Calculated properties

| compound | space group | functional | remark | mean electron mass [m_e] |
|---|---|---|---|---|
| CsRbPdH4 | I-4m2 | AM05 | - | 0.85 |
| In3Al2As4Sb | No. 44 | DFT (r2SCAN) | - | 0.06 |
| SbIn3S6 | No. 11 | DFT (r2SCAN) | - | 0.46 |
| InGaSSe | No. 31 | DFT (LDA) | - | 0.20 |
| MgAg2SiTeS3 | No. 8 | r2SCAN+D4 | - | 0.23 |
| K3RbLi4Te4 | No. 107 | DFT (r2SCAN) | - | 0.27 |
| Al2InGaTeSeS2 | No. 6 | DFT (r2SCAN) | - | 0.69 |
| Be2GeSiAs3P | No. 1 | DFT (r2SCAN) | - | 0.31 |
| Na2PuCl6 | C2/m | DFT-PBEsol | doubtful | 6.45 |
| ZnHgGe2P2As2 | No. 1 | DFT-PBEsol | doubtful: the gap is so narrow that the bands may be inverted | 0.02 |
| Mg3ZnGe2O8 | No. 166 | DFT-PBEsol | - | 0.29 |
| YHBrI | No. 164 | r2SCAN+D3(BJ) | doubtful: differences from other cells or methods may come from unequal k-meshes, smearings or other settings | 0.95 |